With DFT (r2SCAN), we obtain for BaCu2SiSe4 in P3221 an average Bader volume of Ba of 26.6 Å3, an average Bader volume of Cu of 16.3 Å3, an average Bader volume of Si of 8.9 Å3 and an average Bader volume of Se of 31.3 Å3.

With r2SCAN+rVV10, we obtain for Rb2Pt3USe6 in Fmmm, orthorhombic a local magnetic moment on U of 1.91 μ_B.